Measurements on PbTe (Fm-3m) find a thermal conductivity of 2.3 W/(m K) (altaite, 298 K). At the Boltzmann equation in r2SCAN+rVV10 level, altaite (lead(II) telluride) shows a coherence fraction κC/(κP + κC) at 300 K from r2SCAN BTE calculations of 5.56 %, a max-to-min anisotropy ratio of the phonon thermal conductivity at 300 K from r²SCAN BTE calculations of 1.00, a κ_lat along the lowest-conductivity axis (T = 300 K, BTE, r²SCAN) of 1.77 W m-1 K-1, a r2SCAN BTE mode-averaged phonon linewidth normalized by frequency at 300 K of 5.33 % and a mean κ_lat at T = 300 K obtained by solving the phonon Boltzmann equation with r2SCAN force constants of 1.77 W m-1 K-1.
According to an optimally tuned hybrid (PBE-based), Cu2GaAlO4 in P-3m1 has a tuned percentage of short-range HF exchange of 27.0 % and a quadratic spread of the Wannier function used to tune the functional of 0.72 Å².
According to Boltzmann equation in the hybrid HSE06, Cu3In2CmO6 in C2/m (temperature: 300, grain: 50) has an average phonon linewidth-to-frequency ratio at 300 K from the Boltzmann transport equation with HSE06 of 2.12 % and a ratio of coherences' conductivity κC to total lattice thermal conductivity at 300 K (Boltzmann equation, HSE06) of 3.56 %.
In the lab, TiO2 (phase not stated) shows a thermal conductivity of 8.8 W/(m K). According to Boltzmann equation in r2SCAN, titania in No. 12 (temperature: 300) has a mean κ_lat at T = 300 K obtained by solving the phonon Boltzmann equation with r2SCAN force constants of 7.00 W m-1 K-1, a minimum over directions of the r2SCAN lattice thermal conductivity (LTC) at 300 K of 2.12 W m-1 K-1, a maximum-to-minimum directional phonon thermal conductivity ratio at 300 K from the r²SCAN functional of 4.8, an average frequency-normalised phonon broadening at 300 K at the r2SCAN level of 2.5 % and a coherence fraction κC/(κP + κC) at 300 K from r2SCAN BTE calculations of 9.88 %.
According to r2SCAN, with independent particles, SnGe3Si4 in No. 121 (gap: own, wavelength: 365, period: 100, width: 30, height: 150) has an index of refraction of the film at 365 nm of 4.60 and an extinction coefficient κ of the film at a wavelength of 365 nm of 2.25.
At the Boltzmann equation in r2SCAN level, alpha-zinc phosphide (temperature: 300) shows a r2SCAN BTE mode-averaged phonon linewidth normalized by frequency at 300 K of 10.31 %.
At the strained cells' levels (r2SCAN, without spin-orbit coupling) level, ScSbTe3 in Pnma shows a DP constant for holes of 1.1 eV.
At the HSE06 level, SnLu4Ge2O12 in No. 12 shows an atomic volume of 11.7 Å3/atom.